γ-InSe (R3m)
functional: r2SCAN+rVV10
mean atomic volume: 29 Å³ per atom

HfZrSe2Te2, sheet
functional: PBEsol
work function Φ: 4.9 eV

c-boron phosphide, (110) facet, slab thickness = 4.8 Å
functional: revPBE
remark: doubtful: it includes the strain energy of another functional's geometry
surface formation energy: 1.9 J/m^2

V2NbN3 (P-6m2), neutral N vacancy (next to 3 Nb and 3 V), 24-atom cell, from the pure elements
functional: LDA
remark: doubtful: it includes the strain energy of another functional's geometry
E$_{f}$: 4.7 eV